{"formula": "a polycrystalline L12 Al3Sc interconnect line with a 0.5 nm nonconducting liner", "case": "trench twice as deep as wide, 295 K, diffuse walls, grains as long as the conductor is wide", "xc": "PBEsol + a Boltzmann-Landauer line model", "remark": "not checked against measurements; some of the line model's inputs missed their lab checks; the grain boundaries' resistance may depend on the cell", "resistance per length (8 nm wide trench) [Ω/μm]": 4180, "resistance per length (10 nm wide trench) [Ω/μm]": 2090, "resistance per length (15 nm wide trench) [Ω/μm]": 626, "resistance per length (20 nm wide trench) [Ω/μm]": 275, "resistance per length (50 nm wide trench) [Ω/μm]": 24.0}
{"formula": "a polycrystalline MnP-type NiSi interconnect line with a 1 nm nonconducting liner", "case": "trench twice as deep as wide, 295 K, diffuse walls, no grain boundaries", "xc": "r2SCAN + a Boltzmann-Landauer line model", "remark": "not checked against measurements; some of the line model's inputs missed their lab checks", "resistance per length (12 nm wide trench) [Ω/μm]": 783}
{"formula": "polycrystalline Ir (fcc) line with a 1 nm nonconducting liner", "case": "trench twice as deep as wide, 295 K, diffuse walls, grain length three times the conductor's width", "xc": "PBEsol + SOC + a Boltzmann-Landauer line model", "remark": "not checked against measurements; some of the line model's inputs missed their lab checks", "resistance per length (12 nm wide trench) [Ω/μm]": 418}
{"formula": "polycrystalline bcc W interconnect line with a 1 nm nonconducting liner", "case": "trench twice as deep as wide, 295 K, diffuse walls, no grain boundaries", "xc": "PBEsol + SOC + a Boltzmann-Landauer line model", "remark": "not checked against measurements; some of the line model's inputs missed their lab checks", "resistance per length (12 nm wide trench) [Ω/μm]": 505}
{"formula": "polycrystalline C11b WSi2 interconnect line with a 1 nm nonconducting liner", "case": "trench twice as deep as wide, 295 K, diffuse walls, no grain boundaries", "xc": "PBEsol + a Boltzmann-Landauer line model", "remark": "not checked against measurements; some of the line model's inputs missed their lab checks", "resistance per length (12 nm wide trench) [Ω/μm]": 1980}
{"formula": "polycrystalline hcp Ru interconnect line with a 1 nm nonconducting liner", "case": "trench twice as deep as wide, 295 K, diffuse walls, grain length three times the conductor's width", "xc": "PBEsol + a Boltzmann-Landauer line model", "remark": "not checked against measurements; some of the line model's inputs missed their lab checks; the grain boundaries' resistance may not be converged", "resistance per length (12 nm wide trench) [Ω/μm]": 513}
{"formula": "polycrystalline NiAl line of CsCl type with a 1 nm non-conducting liner", "case": "trench twice as deep as wide, 295 K, diffuse walls, grains as long as the conductor is wide", "xc": "PBEsol + a Boltzmann-Landauer line model", "remark": "not checked against measurements; some of the line model's inputs missed their lab checks; the grain boundaries' resistance may not be converged; the grain boundaries' resistance may depend on the cell", "resistance per length (8 nm wide trench) [Ω/μm]": 2940, "resistance per length (10 nm wide trench) [Ω/μm]": 1410, "resistance per length (15 nm wide trench) [Ω/μm]": 409, "resistance per length (20 nm wide trench) [Ω/μm]": 181, "resistance per length (50 nm wide trench) [Ω/μm]": 17.0, "resistance per length (12 nm wide trench) [Ω/μm]": 796}
{"formula": "polycrystalline IrAl line of CsCl type with a 2 nm non-conducting liner", "case": "trench twice as deep as wide, 295 K, diffuse walls, grains as long as the conductor is wide", "xc": "LAK + a Boltzmann-Landauer line model", "remark": "not checked against measurements; some of the line model's inputs missed their lab checks; the grain boundaries' resistance may not be converged", "resistance per length (10 nm wide trench) [Ω/μm]": 19000, "resistance per length (15 nm wide trench) [Ω/μm]": 3750, "resistance per length (20 nm wide trench) [Ω/μm]": 1340, "resistance per length (50 nm wide trench) [Ω/μm]": 69.5}
{"formula": "a polycrystalline C11b MoSi2 interconnect line with no liner", "case": "trench twice as deep as wide, 295 K, diffuse walls, grains as long as the conductor is wide", "xc": "r2SCAN + a Boltzmann-Landauer line model", "remark": "not checked against measurements; some of the line model's inputs missed their lab checks; the grain boundaries' resistance may depend on the cell; the grain boundaries' resistance may not be converged", "resistance per length (8 nm wide trench) [Ω/μm]": 35400, "resistance per length (10 nm wide trench) [Ω/μm]": 18300, "resistance per length (15 nm wide trench) [Ω/μm]": 5540, "resistance per length (20 nm wide trench) [Ω/μm]": 2390, "resistance per length (50 nm wide trench) [Ω/μm]": 171}
{"formula": "polycrystalline RuAl line of CsCl type with a 1 nm non-conducting liner", "case": "trench twice as deep as wide, 295 K, diffuse walls, grains as long as the conductor is wide", "xc": "r2SCAN + a Boltzmann-Landauer line model", "remark": "not checked against measurements; some of the line model's inputs missed their lab checks; the grain boundaries' resistance may not be converged; a grain boundary is taken without spin, though a magnetic state lies lower; another form of a grain boundary would change it", "resistance per length (8 nm wide trench) [Ω/μm]": 4230, "resistance per length (10 nm wide trench) [Ω/μm]": 1990, "resistance per length (15 nm wide trench) [Ω/μm]": 562, "resistance per length (20 nm wide trench) [Ω/μm]": 244, "resistance per length (50 nm wide trench) [Ω/μm]": 22.2, "resistance per length (12 nm wide trench) [Ω/μm]": 1110}
{"formula": "polycrystalline Cu (fcc) line with a 1 nm nonconducting liner", "case": "trench twice as deep as wide, 295 K, diffuse walls, no grain boundaries", "xc": "PBEsol + a Boltzmann-Landauer line model", "remark": "not checked against measurements; some of the line model's inputs missed their lab checks", "resistance per length (12 nm wide trench) [Ω/μm]": 266}
{"formula": "polycrystalline Rh (fcc) line with a 0.5 nm nonconducting liner", "case": "trench twice as deep as wide, 295 K, diffuse walls, grains as long as the conductor is wide", "xc": "LAK + a Boltzmann-Landauer line model", "remark": "not checked against measurements; some of the line model's inputs missed their lab checks; the functionals differ widely on the bulk resistivity", "resistance per length (8 nm wide trench) [Ω/μm]": 1380, "resistance per length (10 nm wide trench) [Ω/μm]": 737, "resistance per length (15 nm wide trench) [Ω/μm]": 251, "resistance per length (20 nm wide trench) [Ω/μm]": 122, "resistance per length (50 nm wide trench) [Ω/μm]": 14.6}
{"formula": "polycrystalline θ-CuAl2 interconnect line with a 1 nm nonconducting liner", "case": "trench twice as deep as wide, 295 K, diffuse walls, grain length three times the conductor's width", "xc": "PBEsol + a Boltzmann-Landauer line model", "remark": "not checked against measurements; some of the line model's inputs missed their lab checks; the grain boundaries' resistance may not be converged", "resistance per length (12 nm wide trench) [Ω/μm]": 571}